DFT results

At the OFR2 level, Tl substituting for Al in MgAlB4 (P6/mmm) (1 in 4) shows a substitution energy of 5.00 eV. According to r2SCAN meta-GGA, Nb substituting for W (next to 9 Al and 3 Cu) in W2AgCuAl8 (P312) (1 in 6) has a substitution energy of -0.54 eV. At the DFT (PBEsol) level, a cobalt atom occupying a manganese lattice site in intermetallic VMnAl2 (P4/mmm, #123) (1 out of 8) shows a substitution energy of -0.33 eV. According to r2SCAN-L, a cadmium atom occupying a titanium lattice site in C54 TiSi2 (Fddd, #70) (1 out of 12) (remark: doubtful: it includes the strain energy of another functional's geometry) has a substitution energy of 4.12 eV. At the r2SCAN+D3(BJ)-ATM level, a sulfur atom occupying a nitrogen lattice site (site 3 of 7) in yttrium scandium indium nitride YSc5InN7 (Cm, #8) (1 out of 28) (remark: doubtful: it includes the strain energy of another functional's geometry) shows a substitution energy of 0.73 eV. At the r2SCAN+SOC level, a gold atom occupying a rhodium lattice site (11-fold site) in niobium rhodium silicide NbRh5Si (P4/mmm, #123) (1 out of 20) (remark: doubtful: it includes the strain energy of another functional's geometry) shows a substitution energy of 0.47 eV. At the r2SCAN+rVV10 level, a bromine atom occupying a sulfur lattice site (next to 1 Hf) in Ba2HfOS3 (Immm, #71) (1 out of 15) (remark: doubtful: it includes the strain energy of another functional's geometry) shows a substitution energy of 0.39 eV. At the DFT (PBEsol) level, a zinc atom occupying an aluminum lattice site in calcium aluminum selenide CaAl2Se4 (Cccm, #66) (1 out of 12) shows a substitution energy of 1.91 eV.